DFT results

We ran r²SCAN+U on V2WO6 in P42/mnm and found that its magnitude of ms(V) with SOC is 1.51 μ_B.
We ran r²SCAN+rVV10 on Rb5NpO5 in C2/m and found that its magnitude of ms(Np) with SOC is 0.94 μ_B.
We ran r²SCAN+U on RaCoF4 in P21 and found that its magnitude of ms(Co) with SOC is 2.60 μ_B.
When Fr3Fe2Cl9 in P63/mmc is calculated with r²SCAN+U+rVV10, the magnitude of ms(Fe) with SOC is 4.01 μ_B.
We ran r²SCAN+U on NiPtF6 in R-3 and found that its magnitude of ms(Ni) with SOC is 1.74 μ_B and its total spin magnetic moment with spin-orbit coupling is 1.99 μB per formula unit.
When Gd6WO12 in R-3 is calculated with r2SCAN meta-GGA, the magnitude of ms(Gd) with SOC is 6.80 μ_B.
We ran r²SCAN+U on Ba2La2NiTe2O12 in R-3 and found that its magnitude of ms(Ni) with SOC is 1.71 μ_B.
We ran r²SCAN+rVV10 on Gd3Au3Sb4 in I-43d and found that its magnitude of ms(Gd) with SOC is 7.03 μ_B.